Within r²SCAN, hexagonal Cr<sub>2</sub>ZnC (space group No. 194) is found to have a zz component of the Cr electric-field-gradient tensor in its principal axis system of 1.09 ×10²¹ V/m², an EFG asymmetry (Cr) of 0.69, an absolute value of the nuclear quadrupole coupling constant of chromium of 3.97 MHz, a highest pure quadrupole resonance frequency of chromium of 2.13 MHz, a zz component of the Zn electric-field-gradient tensor in its principal axis system of -6.62 ×10²¹ V/m² and an EFG asymmetry (Zn) of 0.04. monoclinic La<sub>3</sub>Mg<sub>2</sub>Ag<sub>4</sub> (space group No. 12) was studied in r²SCAN, where its zz component of the Mg electric-field-gradient tensor in its principal axis system equals 1.35 ×10²¹ V/m², its EFG asymmetry (Mg) equals 0.39, its absolute value of the nuclear quadrupole coupling constant of magnesium equals 6.52 MHz and its highest pure quadrupole resonance frequency of magnesium equals 1.90 MHz. orthorhombic BaGdCuSe<sub>3</sub> (space group No. 63) was studied in r²SCAN+rVV10, where its zz component of the Ba electric-field-gradient tensor in its principal axis system equals 1.96 ×10²¹ V/m², its EFG asymmetry (Ba) equals 0.08, its absolute value of the nuclear quadrupole coupling constant of barium equals 11.2 MHz, its highest pure quadrupole resonance frequency of barium equals 5.59 MHz, its zz component of the Gd electric-field-gradient tensor in its principal axis system equals 2.46 ×10²¹ V/m² and its EFG asymmetry (Gd) equals 0.48. monoclinic Nb<sub>2</sub>V<sub>3</sub>Si<sub>4</sub> (space group No. 14) was studied in r²SCAN, where its zz component of the Nb electric-field-gradient tensor in its principal axis system equals 1.78 ×10²¹ V/m², its EFG asymmetry (Nb) equals 0.73, its absolute value of the nuclear quadrupole coupling constant of niobium equals 13.7 MHz and its highest pure quadrupole resonance frequency of niobium equals 2.19 MHz. cubic Fe<sub>3</sub>Al (space group No. 223) was studied in r²SCAN, where its zz component of the Fe electric-field-gradient tensor in its principal axis system equals -5.11 ×10²¹ V/m², its EFG asymmetry (Fe) equals 0.00 and its zz component of the Al electric-field-gradient tensor in its principal axis system equals 0.00 ×10²¹ V/m². Within r²SCAN, orthorhombic Sr<sub>2</sub>PtIrN<sub>2</sub> (space group No. 47) is found to have a zz component of the Sr electric-field-gradient tensor in its principal axis system of -4.23 ×10²¹ V/m², an EFG asymmetry (Sr) of 0.26, an absolute value of the nuclear quadrupole coupling constant of strontium of 31.2 MHz and a highest pure quadrupole resonance frequency of strontium of 5.17 MHz. orthorhombic SrPdZn<sub>2</sub>In (space group No. 44) was studied in r²SCAN, where its zz component of the Sr electric-field-gradient tensor in its principal axis system equals 4.01 ×10²¹ V/m², its EFG asymmetry (Sr) equals 0.19, its absolute value of the nuclear quadrupole coupling constant of strontium equals 29.6 MHz, its highest pure quadrupole resonance frequency of strontium equals 4.92 MHz, its zz component of the Pd electric-field-gradient tensor in its principal axis system equals -3.20 ×10²¹ V/m² and its EFG asymmetry (Pd) equals 0.90. Mg3FeO4 (space group C2/m) was studied in r²SCAN+U, where its zz component of the Fe electric-field-gradient tensor in its principal axis system equals 16.0 ×10²¹ V/m² and its EFG asymmetry (Fe) equals 0.06.